Calculations on RhSi (P213) (B20 structure, in shear on (001) along [100], other stresses relaxed) with DFT (r2SCAN) yield a distance between the Rh-Rh neighbours that the load stretches most (at 0% shear strain) of 2.891 Å, a distance between the Rh-Rh neighbours that the load stretches most (at 1.4% shear strain) of 2.909 Å, a distance between the Rh-Rh neighbours that the load stretches most (at 3.5% shear strain) of 2.939 Å, a distance between the Rh-Rh neighbours that the load stretches most (at 7% shear strain) of 2.995 Å, a distance between the Rh-Rh neighbours that the load stretches most (at 10.5% shear strain) of 3.063 Å and a distance between the Rh-Rh neighbours that the load stretches most (at 14% shear strain) of 3.157 Å.